| Compound | Space group | Case | Theory | Remark | Solution energy of Pt relative to bulk Pt [eV] |
|---|---|---|---|---|---|
| ZrN | Fm-3m, no. 225 | Pt in an interstitial position (Pt_i) | optB86b-vdW on r²SCAN geometries | not checked against measurements; it pushes an atom of N off its site | 8.30 |